Rh2SnAs (P2_1, #4), (10-1) surface by r2SCAN (remark: on (10−1), next to Rh) → barrier to splitting gaseous H2 in r2SCAN 0.14 eV, energy of H2's fragments side by side in r2SCAN 0.02 eV, transition-state energy for splitting H2 in r2SCAN 0.14 eV
lakargiite (calcium zirconium trioxide), (100) surface by r2SCAN (remark: on (100), nearest to O) → barrier to splitting gaseous H2 in r2SCAN 0.22 eV, barrier to splitting adsorbed H2 in r2SCAN 0.31 eV, transition-state energy for splitting H2 in r2SCAN 0.22 eV
MgSc3Rh4Te4 (P-43m), (110) surface by the study of a molecule's splitting in DFT (r²SCAN, on a path from the gas that only a learned potential relaxed) (remark: on the MgScRh2Te2 side of (110)) → barrier to splitting gaseous H2 in r2SCAN 0 eV
AlZr3Ge2Te3 (Pmm2), (001) surface by r2SCAN (remark: on the first side of (001), nearest to Te and Zr) → barrier to splitting gaseous H2 in r2SCAN 1.83 eV, energy of H2's fragments side by side in r2SCAN 1.40 eV, transition-state energy for splitting H2 in r2SCAN 1.83 eV
HfRu2Si2 (I4/mmm), (001) surface by r2SCAN (remark: on (001), with the saddle 0.07 eV below the gas) → barrier to splitting gaseous H2 in r2SCAN 0 eV
chalcopyrite CuBS2, (110) surface by r2SCAN (remark: on (110), next to B and S) → barrier to splitting gaseous H2 in r2SCAN 1.2 eV, transition-state energy for splitting H2 in r2SCAN 1.20 eV, energy of H2's fragments side by side in r2SCAN -0.20 eV
NiCuH (P4/mmm, #123), (001) surface by r2SCAN (remark: on the Cu side of (001), next to Cu) → barrier to splitting gaseous H2 in r2SCAN 0.25 eV, transition-state energy for splitting H2 in r2SCAN 0.25 eV, energy of H2's fragments side by side in r2SCAN -0.72 eV
CoSbAs (P21/c), (100) surface by r2SCAN (remark: on (100), next to Co and Sb) → barrier to splitting gaseous H2 in r2SCAN 0.12 eV, barrier to splitting adsorbed H2 in r2SCAN 0.45 eV, transition-state energy for splitting H2 in r2SCAN 0.12 eV, energy of H2's fragments side by side in r2SCAN 0.09 eV
Ga4V7O16 (R-3m), (0001) surface by r2SCAN (remark: on (0001), next to Ga and O) → barrier to splitting gaseous H2 in r2SCAN 0.57 eV, barrier to splitting adsorbed H2 in r2SCAN 0.70 eV, transition-state energy for splitting H2 in r2SCAN 0.57 eV, energy of H2's fragments side by side in r2SCAN -1.32 eV
Zr5Hg4C4 (P-3m1, #164), (0001) surface by r2SCAN (remark: on (0001), next to Hg) → barrier to splitting gaseous H2 in r2SCAN 1.63 eV, transition-state energy for splitting H2 in r2SCAN 1.63 eV, energy of H2's fragments side by side in r2SCAN 1.15 eV
Hf5Ru8In5 (Cmmm, #65), (100) surface by r2SCAN (remark: on (100), next to In) → barrier to splitting gaseous H2 in r2SCAN 1.13 eV, transition-state energy for splitting H2 in r2SCAN 1.13 eV, energy of H2's fragments side by side in r2SCAN 0.52 eV
MgZn2N2 (P-3m1, #164), (0001) surface by r2SCAN (remark: on (0001), next to N and Zn) → barrier to splitting gaseous H2 in r2SCAN 0.72 eV, energy of H2's fragments side by side in r2SCAN -0.35 eV, transition-state energy for splitting H2 in r2SCAN 0.72 eV